DFT results

Within r2SCAN molecular dynamics, one impact of a neutral 25 eV Cl atom on Si(100)-(2×1), with one Br on each dimer atom (incident along the normal, aimed at a point 0.1 Å from the highest Si atom, on a line that passes 0.77 Å from Br 2.1 Å above the top and 0.10 Å from Si at the top, slab at 0 K, depths below the host's highest atom, negative above it) (remark: one trajectory, not a mean) is found to have a potential energy change ΔV at 0.8 fs along the trajectory of -0.29 eV, a potential energy change ΔV at 6.1 fs along the trajectory of -0.35 eV, a potential energy change ΔV at 11.5 fs along the trajectory of -0.32 eV, a potential energy change ΔV at 16.9 fs along the trajectory of 1.12 eV, a potential energy change ΔV at 22.9 fs along the trajectory of 10.89 eV and a potential energy change ΔV at 25.2 fs along the trajectory of 12.75 eV.
Within r2SCAN molecular dynamics, one impact of a neutral 25 eV Ar atom on initially bare monoclinic HfO2(-111), after adding 10.7 HF per nm² (incident along the normal, on a line that passes 1.26 Å from H 0.3 Å below the top and 1.79 Å from F 0.2 Å below the top, slab at 0 K, depths below the host's highest atom, negative above it) (remark: the total energy wasn't well conserved; one trajectory, not a mean) is found to have a potential energy change ΔV at 1.2 fs along the trajectory of -0.02 eV, a potential energy change ΔV at 7.1 fs along the trajectory of 0.07 eV, a potential energy change ΔV at 13 fs along the trajectory of 0.73 eV, a potential energy change ΔV at 19.1 fs along the trajectory of 2.72 eV, a potential energy change ΔV at 25.6 fs along the trajectory of 4.21 eV and a potential energy change ΔV at 32.8 fs along the trajectory of 7.81 eV.